Calculations on HgMg2S2Se (space group R3m) with HSE06 yield a volume per atom of 24.9 Å³ per atom.
With PET-OMAD-S (machine-learned potential), we obtain for rhombohedral Ga3AlPSb3 (space group R3m) (+1% isotropic strain within the (0001) plane) a strain energy per atom of 1.872 meV/atom and an average in-plane normal stress (+ tensile, − compressive) of 1.104 GPa.
Calculations on tetragonal CoIr5Si3 (space group I-4m2) with LDA (remark: doubtful: it includes the strain energy of another functional's geometry) yield a heat of formation of -0.41 eV per atom.
Calculations on Fe5Ir (space group Cmmm) with r²SCAN yield a near-Fermi-level density of states (DOS, window half-width ≈ 0.2 eV) of 0.502 states/eV per atom, a DOS spin polarization near EF of -49.90 % and a maximum site-projected spin moment of 2.955 Bohr magnetons.
With vdW-DF-C09, we obtain for orthorhombic HfAlGe (space group Cmcm) (-0.75% isotropic strain within the (001) plane) a calculated band gap of 0.00 eV.
Calculations on rhombohedral Ba2TlNbO6 (space group R-3) (+1.6% [0001] uniaxial strain) with r²SCAN yield a me* of 0.34 m₀.
With SevenNet-0 (machine-learned potential), we obtain for monoclinic Ca2LaBiO6 (space group C2/m) (remark: without LO-TO splitting) a top zone-centre optical mode of 568 cm⁻¹.
With MACE-MPA-0 (machine-learned potential), we obtain for rhombohedral Pb3Cd2Se5 (space group R-3m) a heat of formation of -0.53 eV per atom.
With r²SCAN, we obtain for monoclinic Hf3Ta2N5 (space group C2/m) (+3.6% biaxial strain parallel to (001), zero out-of-plane strain) an avg. NN distance rNN of 2.230 Å, a shortest bond length from Ta to its first coordination sphere of 2.231 Å and a longest center-to-vertex distance in the Ta coordination polyhedron of 2.409 Å.
Calculations on Ca3Ni7SiGe (space group R-3m) (R-3m order with 100% unlike pairs) with r²SCAN yield a density of 5.898 g/cm³, an avg. NN distance rNN of 2.495 Å, a cell length a of 5.185 Å and a c-axis lattice parameter of 45.84 Å.
Calculations on Bi3NbO7 (space group C2221) with MN12-SX yield a calculated band gap of 3.25 eV.
Calculations on rhombohedral Na2ZrSeO6 (space group R-3) (+2% isotropic strain within the (0001) plane) with PET-OMat-S (machine-learned potential) yield a volume per atom of 11.7 Å³ per atom.
With PET-OMat-S (machine-learned potential), we obtain for tetragonal Zr4Hf5Ti3V4 (space group I4mm) a softest optical mode frequency at q = 0 (negative if unstable) of -49.08 cm⁻¹.
With M11-L, we obtain for orthorhombic iridium monoboride (space group Cmcm) (+3% isotropic strain within the (010) plane) a near-Fermi-level density of states (DOS, window half-width ≈ 0.2 eV) of 0.087 states/eV per atom.
Calculations on Y3Co2Sn3 (space group C2/m) with MACE-MPA-0 (machine-learned potential) (remark: without LO-TO splitting) yield a top zone-centre optical mode of 236 cm⁻¹.
With BEEF-vdW, we obtain for tetragonal TiAg2Al5 (space group I4/mmm) a volume per atom of 16.5 Å³ per atom.
With PBEsol, we obtain for Ba3Fe2GeO9 (space group P-3m1) a softest optical mode frequency at q = 0 (negative if unstable) of -188.3 cm⁻¹.
With r²SCAN, we obtain for BaSrCuO2F2 (space group Cmcm) a K0 of 94 GPa.
With PET-OMAD-S (machine-learned potential), we obtain for monoclinic ZrTaV4 (space group Cm) a speed of sound (shear waves, polycrystal) of 1.612 km/s and an elastic-constant Debye temperature TD of 219.9 K.
Calculations on triclinic C16H11ClO (space group P1) with r2SCAN+rVV10 (remark: doubtful) yield a me* of 5.77 m₀.
With r²SCAN, we obtain for SnPb2TeO4Br2 (space group Amm2) (+2.4% biaxial strain in the (100) plane, other dimensions held) a me* of 0.35 m₀.
With LDA, we obtain for tetragonal LaFeCN (space group P4/nmm) (under 20 GPa) a near-Fermi-level density of states (DOS, window half-width ≈ 0.2 eV) of 0.378 states/eV per atom.
Calculations on rhombohedral Sr2AsF (space group R-3m) with HSE06 yield a calculated Eg^dir of 1.727 eV.
With HSE06+D3(BJ), we obtain for triclinic C3H6N8 (space group P-1) (+2% isotropic strain within the (001) plane) (remark: doubtful) a harmonic average of the effective mass of holes over crystal directions of 3.106 m₀.